[PET-MAD-S 1.6 (machine-learned potential)] In3NAsSb (P3m1): lowest Γ-point phonon frequency excluding acoustic modes (imaginary reported as negative) = 23.52 cm^-1